Benchmark for lutetium iron garnet (Lu3Fe5O12)

Density
- calculated, r2SCAN+U: 7.15 g/cm³
- lab: 7.128 g/cm³ (garnet)
- lab: 7.14 g/cm³ (garnet, X-ray density)

Net moment
- calculated, r2SCAN+U: 0.25 μB/atom
- lab: 0.254 μB (saturation moment per atom, garnet)